{"formula": "hydroxylated monoclinic HfO2(-111), with 2.3 terminal OH and 2.3 bridging OH per nm²", "case": "surface Hf atom (bonded to 6 O, and to O of the adsorbate; 1.9 Å below the adsorbate-free surface's top heavy atom; one of 2 alike) beside the adsorbed product of the step Mo(CO)6 → Mo(CO)5* + CO, coverage 0.76 per nm²", "xc": "r²SCAN+rVV10", "remark": "the product may have lower forms", "smallest bonded Hf–O distance [Å]": 2.01, "largest bond length d(Hf–O) [Å]": 2.23, "Hf–O bond length to the adsorbate [Å]": 2.49}